Simulation summary

[HSE06 (partly with r2SCAN force constants) + T-matrix and Boltzmann transport] 4H-SiC in P63mc, Cu on C's site, 4H polytype, quasi-cubic (k) C site, charge +3, Cu relaxed off the site, no free-carrier scattering, 1e20 defects/cm³ (remark: the same calculation in r2SCAN missed its lab check on dopants that give free carriers; the defect's scattering is probably a little low; from a small supercell, whose images affect the defect strongly): average inverse relaxation time for phonon-defect scattering at 2 THz = 2.3 ns⁻¹, average inverse relaxation time for phonon-defect scattering at 3 THz = 410 ns⁻¹, average inverse relaxation time for phonon-defect scattering at 4 THz = 160 ns⁻¹, average inverse relaxation time for phonon-defect scattering at 6 THz = 54 ns⁻¹, average inverse relaxation time for phonon-defect scattering at 8 THz = 150 ns⁻¹, average inverse relaxation time for phonon-defect scattering at 12 THz = 180 ns⁻¹